Simulation summary

In2Ba (Imma) | hybrid DFT (HSE06) | formation energy per atom: -0.6 eV/atom
Pt2SSe (P-4m2) | TM | formation energy per atom: -0.2 eV/atom
PtAl5 (P-3m1) | hybrid DFT (HSE06) (remark: doubtful: it includes the strain energy of another functional's geometry) | formation energy per atom: -0.3 eV/atom
Cu2Ta2Si2AsP (P4mm) | PET-OMat-S (machine-learned potential) | formation energy per atom: -0.3 eV/atom
TiMo2TaSi4 (Pmm2) | DFT (PBEsol) | formation energy per atom: -0.4 eV/atom
Lu2IClBr4 (P1) | r2SCAN+D3(BJ) | formation energy per atom: -2.3 eV/atom
RuLa2Ba (R3m) | BLYP (remark: doubtful: it includes the strain energy of another functional's geometry) | formation energy per atom: -0.3 eV/atom
GaZnTiLi (Pmmm) | r2SCAN+D3(BJ)-ATM | formation energy per atom: -0.3 eV/atom
TiTaCN (Pmn2_1) | optB88-vdW (remark: doubtful: it includes the strain energy of another functional's geometry) | formation energy per atom: -1.1 eV/atom
GaSr2Ba (P4/mmm) | hybrid DFT (HSE06) | formation energy per atom: -0.2 eV/atom
Zr2PdNiCu2In2 (P-4m2) | DFT (r2SCAN) | formation energy per atom: -0.5 eV/atom
ZrSe2S6 (C2/m) | r2SCAN+SOC (remark: doubtful: it includes the strain energy of another functional's geometry) | formation energy per atom: -0.4 eV/atom
AlZn3 (R-3m) | mBEEF | formation energy per atom: 0.0 eV/atom
Ga2CuRu (P4/mmm) | DFT (r2SCAN) | formation energy per atom: -0.2 eV/atom
Ga2NiZr6 (P-62m) | DFT (PBEsol) | formation energy per atom: -0.4 eV/atom
PtAg5 (P4/mmm) | DFT (r2SCAN) | formation energy per atom: 0.0 eV/atom
Al5PAs3Sb (R3m) | PET-OMat-S+D3(BJ) (machine-learned potential) | formation energy per atom: -0.3 eV/atom
Fe4TiSc (F-43m) | r2SCAN+rVV10 (remark: doubtful) | formation energy per atom: -0.2 eV/atom
NiMn3Lu2Si4 (C222) | DFT (PBEsol) | formation energy per atom: -0.7 eV/atom
MgSnO3 (Pnma) | MACE-MPA-0 (machine-learned potential) | formation energy per atom: -2.2 eV/atom
AuTiZr2 (P4/mmm) | MS1 | formation energy per atom: -0.4 eV/atom
NbTaMg4N6 (C2) | DFT (LDA) | formation energy per atom: -1.6 eV/atom
Rh3Ir (Pmmm) | DFT (r2SCAN) | formation energy per atom: 0.0 eV/atom
TiMnCu2S2Se2 (Fmm2) | DFT (PBEsol) (remark: not the ground state) | formation energy per atom: -0.6 eV/atom